Calculated properties

| Crystal | Symmetry | Case | Method | Remark | Result |
|---|---|---|---|---|---|
| TaAl8 | I4/mmm | - | TASK | - | density of electronic states g(E) within roughly 0.2 eV on either side of the Fermi level 0.493 states/eV per atom |
| ditungsten boride | I4/mcm | uniaxial strain ∥ [001]: -2.25% | LDA (VWN) | - | density of electronic states g(E) within roughly 0.2 eV on either side of the Fermi level 0.608 states/eV per atom |
| Ni3Sb | I4/mmm | - | rVV10 | - | density of electronic states g(E) within roughly 0.2 eV on either side of the Fermi level 0.739 states/eV per atom; mean Fermi speed 3.995 10⁵ m/s |
| Ti3Fe2Pd | P4/mmm | - | SG4 | - | density of electronic states g(E) within roughly 0.2 eV on either side of the Fermi level 0.673 states/eV per atom; isotropic shear modulus μ (Hill approximation) 77.13 GPa; E_VRH 204.0 GPa; c11 359.2 GPa; c12 78.87 GPa; c13 137.8 GPa |
| Cr4N | Pm-3m | - | DFT-LDA | - | density of electronic states g(E) within roughly 0.2 eV on either side of the Fermi level 1.259 states/eV per atom |
| Ir5GaAl4 | P4/mmm | - | DFT-LDA | - | density of electronic states g(E) within roughly 0.2 eV on either side of the Fermi level 0.309 states/eV per atom |
| FeCo4Pd2Pt3 | Pmm2 | at 10 GPa | vdW-DF2 | - | density of electronic states g(E) within roughly 0.2 eV on either side of the Fermi level 1.037 states/eV per atom; electron spin polarization in an energy window around EF -58.17 %; maximum site-projected spin moment 2.753 μB |
| MnPtNi2 | P4/mmm | lattice parameters set to MnPtPd2 values | HSE06 hybrid DFT | - | density of electronic states g(E) within roughly 0.2 eV on either side of the Fermi level 0.282 states/eV per atom; electron spin polarization in an energy window around EF -10.85 %; maximum site-projected spin moment 4.395 μB |
| FeCoPI | - | sheet, +2% biaxial strain in its plane | DFT (PBEsol) | - | density of electronic states g(E) within roughly 0.2 eV on either side of the Fermi level 0.682 states/eV per atom |
| CoAu2Sn2 | P3m1 | - | OFR2 | doubtful: it relaxed to a cell whose proportions differ from the given one's by over 8% | density of electronic states g(E) within roughly 0.2 eV on either side of the Fermi level 0.527 states/eV per atom |
| CrAl | Cmcm | - | DFT (PBEsol) | - | density of electronic states g(E) within roughly 0.2 eV on either side of the Fermi level 0.849 states/eV per atom; mean Fermi speed 2.317 10⁵ m/s; electron spin polarization in an energy window around EF 8.12 %; maximum site-projected spin moment 0.602 μB |
| TiMoTaC3 | P3m1 | uniaxial strain ∥ [0001]: -3% | DFT-LDA | - | density of electronic states g(E) within roughly 0.2 eV on either side of the Fermi level 0.406 states/eV per atom |
| Ca2PdAu3Ga2 | P3m1 | - | DFT (PBEsol) | - | density of electronic states g(E) within roughly 0.2 eV on either side of the Fermi level 0.468 states/eV per atom |
| rock-salt gallium telluride | Fm-3m | at 4 GPa | v2-sregTM | - | density of electronic states g(E) within roughly 0.2 eV on either side of the Fermi level 0.378 states/eV per atom; mean Fermi speed 11.81 10⁵ m/s |
| InB4NP4 | R3m | - | SCAN+rVV10 | doubtful: the cell isn't fully relaxed | density of electronic states g(E) within roughly 0.2 eV on either side of the Fermi level 0.124 states/eV per atom |
| AuAgCu2In | R3m | - | WC | - | density of electronic states g(E) within roughly 0.2 eV on either side of the Fermi level 0.325 states/eV per atom |
| AlNi5 | Cmmm | - | rVV10 | - | density of electronic states g(E) within roughly 0.2 eV on either side of the Fermi level 1.122 states/eV per atom; electron spin polarization in an energy window around EF -46.27 %; maximum site-projected spin moment 0.323 μB |
| Tl2TiFCl4 | P4/mmm | - | DFT-LDA | - | density of electronic states g(E) within roughly 0.2 eV on either side of the Fermi level 0.595 states/eV per atom; electron spin polarization in an energy window around EF 99.99 %; maximum site-projected spin moment 0.903 μB |
| Pd2AlPb3 | Fmm2 | - | optPBE-vdW | - | density of electronic states g(E) within roughly 0.2 eV on either side of the Fermi level 0.415 states/eV per atom |
| Ta3NbN4 | Imm2 | +0.5% biaxial strain in the (010) plane | r2SCAN meta-GGA | - | density of electronic states g(E) within roughly 0.2 eV on either side of the Fermi level 0.033 states/eV per atom; strain energy per atom 1.435 meV/atom; avg. in-plane stress (+ = tension) 4.043 GPa |
| WCo2Ni | P4/mmm | - | DFT (PBEsol) | doubtful: the average over energy may be far from the value at the Fermi level itself, and can even change the other way | density of electronic states g(E) within roughly 0.2 eV on either side of the Fermi level 0.518 states/eV per atom |
| Ni2AuSn | Amm2 | - | r2SCAN meta-GGA | - | density of electronic states g(E) within roughly 0.2 eV on either side of the Fermi level 0.647 states/eV per atom |
| BaCuAlH6 | F-43m | - | r²SCAN+D4 | - | density of electronic states g(E) within roughly 0.2 eV on either side of the Fermi level 0.071 states/eV per atom |
| WCo7 | Fm-3m | +1% biaxial strain in the (001) plane | r2SCAN meta-GGA | - | density of electronic states g(E) within roughly 0.2 eV on either side of the Fermi level 0.904 states/eV per atom; electron spin polarization in an energy window around EF -49.06 %; maximum site-projected spin moment 2.127 μB; orbital part of the moment on the most strongly magnetic element 0.062 μB; strain energy per atom 1.118 meV/atom; avg. in-plane stress (+ = tension) 1.649 GPa |